- aqueous-phase [Sc(H2PO4)2(H2O)4]+, octahedral, singlet, ligand bound by 2 phosphoryl O, protonated at phosphoryl O ×4; ligand, in any protonation state: phosphate: ωB97M-V/SMD//B3LYP-D4 with no outer waters Sc charge in Knizia's intrinsic atomic orbital scheme 1.44 e, mean intrinsic atomic orbital (IAO) charge per H2PO4 ligand -0.59 e, mean IAO partial charge on the H₂O ligands 0.18 e, most positive H atomic charge (IAO) 0.448 e